First-principles data

Calculations on the band of the Si-O stretch of OH bonded to Si (one mode per cell) at the reacting site after the step O-H* + SiMe3Cl → O-SiMe2Cl* + CH4 on amorphous SiO2 with 4.1 OH per nm² (1.5 nm² cell) with GGA-PBEsol (remark: not checked against measurements; one small patch, and a learned potential made the glass; the product may have lower forms; less sure, as it couples to atoms that were held; rough, from few k-points) yield an IR intensity per cell summed over both in-plane directions of 310 km/mol.